PET-OMat-S+D3(BJ) (machine-learned potential) gives a neutral H interstitial in Fe3Sn7 (Im-3m) (40-atom cell, Fe-rich) a defect formation enthalpy ΔH<sub>f</sub> of 0.4 eV.
TASK gives tetragonal NiAl<sub>2</sub>B<sub>2</sub> (No. 127) a density of states N(E) averaged over approximately E<sub>F</sub> ± 0.4 eV of 0.267 states/eV per atom.
r²SCAN gives hexagonal CaNi<sub>2</sub>Zn<sub>3</sub> (No. 191) (remark: doubtful) a density of states N(E) averaged over approximately E<sub>F</sub> ± 0.4 eV of 0.436 states/eV per atom.
r²SCAN gives Br-site S in tetragonal Cs<sub>2</sub>TaBrI<sub>5</sub> (No. 107) (1 out of 4) a density of states N(E) averaged over approximately E<sub>F</sub> ± 0.4 eV of 0.651 states/eV per atom.
r²SCAN gives a neutral Sr vacancy (next to 2 Ag, 2 Ge and 8 Si) in orthorhombic Sr<sub>2</sub>AgGeSi<sub>2</sub> (No. 69) (24-atom supercell, referenced to the pure elements) a defect formation enthalpy ΔH<sub>f</sub> of 3.6 eV.
HSE12s predicts that V3Pd5 (Cmmm) has a density of states N(E) averaged over approximately E<sub>F</sub> ± 0.4 eV of 0.712 states/eV per atom.
PET-OMat-S (machine-learned potential) predicts that orthorhombic TaPd<sub>3</sub> (No. 59) has a lowest zone-center optical phonon frequency (negative if imaginary) of 94.51 cm-1.
HSE gives a neutral O vacancy (next to 1 Sn and 3 Zn) in monoclinic Zn<sub>4</sub>SnGeO<sub>8</sub> (No. 12) (28-atom supercell, referenced to the pure elements) a defect formation enthalpy ΔH<sub>f</sub> of 3.8 eV.